a-In–Ga–Zn–O with cation ratio In:Ga:Zn = 2:1:2, O atom (bonded to 2 In and 1 Zn; 3.57 Å from the defect) at interstitial H (charge -1; as a hydroxyl; nearest metals Zn at 2.6 Å, In at 2.6 Å, In at 2.9 Å, In at 2.9 Å and In at 3.0 Å); LAK on r2SCAN geometries (remark: such values missed their lab check; a learned potential made the glass; it may ionize in a larger cell; metals trap two of the electrons, and in HSE06 such forms are almost never as stable as charge +1); ¹⁷O quadrupolar coupling constant C_Q 3.97 MHz
La on Hf's site near the interface of monoclinic HfO2(001) on amorphous SiO2, depth 0.9 Å into m-HfO2 measured from interface 2, 7 O neighbours; HSE (remark: one site in one model); integrated spin density in charge state +1 0.00 Bohr magnetons; length of the shortest bond formed by the La atom, with O, charge state +1 2.172 Å; IAO charge of the La atom, charge state +1 1.18 e
a-In–Ga–Zn–O with cation ratio In:Ga:Zn = 1:4:1, Ga atom (bonded to 4 O at 1.80 to 1.91 Å), melt-quench model no. 6, without defects; HSE06 on r2SCAN geometries (remark: such values missed their lab check; a learned potential made the glass; the sign means little, as η is near 1); ⁷¹Ga quadrupole coupling C_Q (eQV_zz/h) 22.1 MHz
bare Ir(111) surface, band of the skeletal bend at C bonded to three C and Ru (mixed with the C-C stretch of CH2 bonded to two C; skeletal bend at CH bonded to two C and Ru; the lower in wavenumber of 2 such; one mode per cell) at the reacting site after the step Ru(EtCp)2 → C14H17Ru* + H* (Ru(EtCp)2 dissociates at a C-H bond of an ethyl's CH3), cell covering 1.0 square nanometres; r2SCAN+rVV10 (remark: not checked against measurements; the product may have lower forms); per-cell infrared absorption intensity for light polarized normal to the surface 0.3 km/mol
amorphous In-Ga oxide (In:Ga = 2:1), O atom (bonded to 2 In and 2 Ga at 1.89 to 2.56 Å), defect-free, quenched sample 7; HSE06 on r2SCAN geometries (remark: such values missed their lab check; a learned potential made the glass); ¹⁷O quadrupolar coupling constant C_Q -1.18 MHz
CH3OH* + Br* → CH3O* + HBr* over Mo(321) at an Br precoverage of 6.3 per nm², 1.11 nm² of surface per periodic cell; r2SCAN+rVV10//rev-vdW-DF2 (remark: not checked against measurements); reaction energy relative to isolated adsorbed species, without coadsorbate interactions 0.81 eV
H–Ge(100)(2×1) with one Ge–H bond per dimer atom, band of the N-C stretch of CH3 bonded to N (mixed with the N-C stretch of CH2 bonded to C and N; C-C stretch of CH3 bonded to C; the higher in wavenumber of 2 such; 2 modes per cell) at the reacting site after the step Ge-H* + Hf(NEtMe)4 → Ge-Hf(NEtMe)3* + HNEtMe, cell covering 1.3 square nanometres; GGA-PBEsol (remark: not checked against measurements; the product may have lower forms; rough, from few k-points); IR intensity per cell summed over both in-plane directions 40 km/mol
reaction Ti(CH3CH(CH3)O)4* → Ti(CH3CH(CH3)O)3(CH3C(CH3)O)* + H* on Si-terminated C54-TiSi2(111) precovered with 7.7 CH3 per nm², 1.82 nm² of surface per periodic cell; rev-vdW-DF2 (remark: this method missed its lab check on clean surfaces' barriers; the surface itself rearranges; an adsorbed state may be short-lived; a lower path may have been missed); reaction barrier measured from the adsorbed reactant 2.13 eV
Sb diffusion along the coincidence interface between Rh (111) and the Al-terminated (0001) face of α-Al2O3, 3:1 lattice match, 30° rotation, strains of -2.2% and -2.2% in Al2O3; r²SCAN (remark: this method missed its lab check; an idealized interface; the cell's two interfaces act on each other across the thin layer); Sb_Rh–V_Rh pair migration barrier along [-101] 1.96 eV; Sb_Rh–V_Rh pair migration barrier along [1-21] 1.96 eV
single In atom on unsupported pristine single-layer graphene at 4% equibiaxial tensile strain, at the site where it adsorbs; r2SCAN+rVV10 (remark: this method missed its lab check); absolute out-of-plane displacement from the sheet mid-plane 2.39 Å
the reaction Pt(CH3)2(CO)2* → Pt(CH3)2(CO)* + CO* on Si-terminated PtSi(011) (axes b < a < c) precovered with 3.8 N(CH3)2 per nm², 1.58 nm² cell; rev-vdW-DF2; d(Pt–C) at the transition state for the bond being cleaved 3.02 Å; magnitude of the TS imaginary frequency with the slab atoms held fixed 71 cm⁻¹; net QTAIM charge on the adsorbate in the transition state -1.01 e; E_ZPE(TS) − E_ZPE(IS) -0.06 eV
Zn0.67Mg0.33O with 2.08% cation-site Si doping compensated by 2.08% cation-site vacancies in the layered-hexagonal (h-BN-type) phase, layers held planar, zero pressure, one Zn30Mg16SiO48 SQS; LDA (remark: the same calculation in HSE06 missed its lab check); calculated band gap Eg (counting any defect levels) 1.2 eV
w-aluminum nitride, interstitial N complexed with interstitial N (N(i)–N(i)), charge -1, C1 symmetry, local vibrational mode: the 2nd highest of 3 found about its light atoms, mainly a stretch of N-N; r²SCAN (remark: the defect has a further local mode, which wasn't calculated); harmonic vibrational frequency 1119 cm⁻¹; harmonic LVM frequency (defect nitrogen pair as ¹⁵N¹⁵N instead of ¹⁴N¹⁴N) 1100 cm⁻¹; vibrational frequency in the harmonic approximation with an N at 1.44 Å from the defect's N labeled as ¹⁵N rather than ¹⁴N 1105 cm⁻¹
(-111)-oriented monoclinic HfO2 after surface hydroxylation (2.3 × 10¹⁴ terminal and 2.3 × 10¹⁴ bridging OH groups/cm²), adsorbed product of the step O-H* + O-Hf(OtBu)3* → (O)2Hf(OtBu)2* + tBuOH (earlier: Hf(OtBu)4 binds at O-H and loses OtBu as tBuOH), coverage = 0.76/nm2; r2SCAN on r2SCAN+rVV10 geometries (remark: the product may have lower forms); ΔE_vac relative to the adsorbate-free surface -0.53 eV
HfZrO4 (Pc), W on Hf's site, polar orthorhombic phase, Hf and Zr in alternate (001) planes, charge -1, spin 3/2, about C1 symmetry, nucleus: Zr with 7 O at 2.05 to 2.29 Å, 3.42 Å from the atom with the most spin; DD-PBE0 on HSE06 geometries; local spin population from Voronoi analysis 0.014 electrons
reaction HfCpCl3(g) + SiH4(g) → HfSi(s) + CpH(g) + 3 HCl(g); r2SCAN+rVV10//rev-vdW-DF2 (remark: this method missed its lab check, putting depositions too far uphill); electronic energy change of the reaction, ΔE 4.02 eV; reaction free energy at 200 °C with each gas at 1 bar 2.82 eV; reaction free energy at 300 °C with each gas at 1 bar 2.57 eV; reaction free energy at 400 °C with each gas at 1 bar 2.33 eV
the gas-phase protolysis SiHCl(CH3)2 + H2 → SiH2ClCH3 + CH4; transition-state theory with Eckart tunneling on ωB97M-V//ωB97X-D3(BJ) (remark: this method missed its lab check on rates); log10 k_HPL at 100 °C (k in cm³/molecule/s) -51.3; log10 k_HPL at 200 °C (k in cm³/molecule/s) -43.1; log10 k_HPL at 300 °C (k in cm³/molecule/s) -37.8; log10 k_HPL at 400 °C (k in cm³/molecule/s) -34.0
hydroxylated β-Ga2O3 substrate, (010) face, OH site density 5.8 nm^-2 (terminal) and 5.8 nm^-2 (bridging), reaction O-SnI3* + H2O → O-SnI2(OH)* + HI (co-reactant's ligand exchange; following O-H* + SnI4 → O-SnI3* + HI; the grafted Sn is bonded to one O and two OH of the surface), cell cross-section 1.37 nm² parallel to the surface; HSE06-D3(BJ)//r2SCAN+rVV10 (remark: r2SCAN+rVV10 missed its lab check on barriers; a higher saddle may lie on the way; the barrier may be largely the molecule's release from another site; the saddle covers only part of the step); activation barrier relative to the adsorbed state 1.34 eV; ETS − E(separated reactants) 0.51 eV; overall energy barrier including desorption (largest rise from any state to a later one) 1.71 eV
Hf-site Ga near the a-HfO2/a-InGa3Zn2O8 interface, d = 5.8 Å from interface 2 into a-HfO2, local coordination 7 × O; HSE (remark: one site in one model); integrated spin density in charge state 0 1 Bohr magnetons; length of the shortest bond formed by the Ga atom, with O, charge state 0 1.902 Å; IAO charge of the Ga atom, charge state 0 1.05 e; maximum Hirshfeld spin moment on a single atom (O), charge state 0 0.58 Bohr magnetons
bare Rh(111), band of the antisymmetric deformation of CH3 bonded to N (the higher in wavenumber of 2 such; 2 modes per cell) at the reacting site before the step NMe2* + H* → HNMe2 (earlier: HNMe2 dissociates at a bond to H), 1.0 nm² cell; rev-vdW-DF2 (remark: such values missed their lab check in r2SCAN+rVV10); intensity-weighted mean harmonic frequency 1423 cm⁻¹
gas-phase proton-transfer reaction MoF6 + CH3CH2OH → Mo(CH3CH2O)F5 + HF; CCSD(T)//ωB97X-D3(BJ) (remark: the same calculation in ωB97M-V missed its lab check on transition metals' reaction enthalpies); 298 K reaction enthalpy -52.4 kJ mol⁻¹
m-zirconia, substitutional Y on the Zr site complexed with substitutional Ti on the Zr site (Y(Zr)–Ti(Zr)), charge 0, spin 1/2, about C1 symmetry, nucleus: Y with 7 O at 2.16 to 2.47 Å, part of the defect, 4.61 Å from the atom with the most spin; DD-PBE0 on HSE06 geometries (remark: a lower, rearranged state exists); local spin population from Voronoi analysis 0.004 electrons
bare Cu(110) surface, band of the antisymmetric C-H stretch of CH3 bonded to N (4 modes per cell) at the reacting site after the step SiMe3(NMe2) → SiMe3* + NMe2*, cell covering 1.1 square nanometres; GGA-PBEsol (remark: not checked against measurements; the product may have lower forms); per-cell infrared absorption intensity for light polarized normal to the surface 27 km/mol
the gas-phase dissociative electron attachment e⁻ + Nb(CF3)Cl4 → Nb(CF3)Cl3 + Cl⁻; B2GP-PLYP-D3(BJ)//ωB97X-D3(BJ) (remark: not checked against measurements); thermochemical threshold at 0 K -0.28 eV
amorphous InGaZnO4 surface with 6.9 OH groups per nm², band of the W-F stretch of F bonded to W (one mode per cell) at the reacting site after the step O-WF5* + H2O → O-WF4(OH)* + HF (earlier: WF6 binds at O-H and loses F as HF), cell covering 1.2 square nanometres; rev-vdW-DF2 (remark: such values missed their lab check in r2SCAN+rVV10; one small patch, and a learned potential made the glass; the product may have lower forms); harmonic frequency 580 cm⁻¹
wz-AlN:Be,Zr with 4.17% Be and 4.17% Zr as percentages of all cation sites, fully relaxed, one Al44Be2Zr2N48 SQS, uniform switching through the layered hexagonal (P6_3/mmc) structure; r2SCAN+rVV10; average anion displacement relative to the cations 1.163 Å; path-averaged Z* per anion -2.97 e
amorphous H12Si108 (a-Si:H, 10 at.% H), reaction Si-H + CH3OH → Si-OCH3 + H2 of one molecule with one Si-H bond, scissile Si–H bond of 1.5 Å, picked for low TS energy, attacked Si bound to H at 1.50 Å and Si at 2.35, 2.45, 2.49 Å, leaving H bound to 1 Si; r2SCAN+rVV10 (remark: a learned potential made the glass; other bonds change too; some cells of the glass have a lower form; counted from a lower form of the glass); transition-state ΔZPE with respect to the free molecule and the bare glass -0.01 eV
near-interfacial O_i defect in an a-ZrO2/a-Al2O3 stack, interface 1, 4.3 Å into a-ZrO2, charge +2: bonded to 1 O + 2 Zr, charge -2: bonded to 3 Zr; HSE (remark: one site in one model; its depth differs with its charge; this method missed its lab check); effective Hubbard correlation energy U of the defect at charge 0 1.60 eV; effective Hubbard correlation energy U of the defect at charge -1 -1.07 eV
reaction Al(N(CH3)2)2Cl* → Al(N(CH3)2)Cl* + N(CH3)2* on Al/Cu-terminated θ-CuAl2(101); RPBE//rev-vdW-DF2; reaction barrier measured from the adsorbed reactant 0.52 eV; TS energy vs. gas-phase reactant -0.39 eV
SiO2 on Si0.75Ge0.25(001) strained to Si, Si dangling bond (backed by two Si and one Ge, a model of the Pb1 centre) with added SH near the interface, 1.0 Å into the Si0.75Ge0.25 from interface 1; HISS (remark: one site in one model; the site was built around H, so may be tight; a lower structure may be missing; the passivant also bonds to other atoms; its depth differs with its charge; not checked against measurements); passivation reaction energy (negative if exothermic) exchanging atoms with orthorhombic S8 and H2 molecules (Fermi level at mid-gap of Si0.75Ge0.25) -1.03 eV; reaction energy for defect + H2S → passivated defect + 1/2 H2 (negative if exothermic), Fermi level at midgap of Si0.75Ge0.25 -0.53 eV
F at the (11-24)[1-100] symmetric tilt boundary in hexagonal close-packed Ru, solute concentration per unit boundary area: 1.55 nm⁻²; r²SCAN (remark: this method missed its lab check); minimum segregation energy over all sites, relative to the most stable bulk Ru site (negative if bound) -1.88 eV
neutral loss of NiPr2 on electron ionization of gaseous MoCl5(NiPr2) (products: MoCl5⁺ + NiPr2 + 2 e⁻); r2SCAN-D4//ωB97X-D3(BJ) (remark: not checked against measurements); thermochemical threshold at 0 K 9.94 eV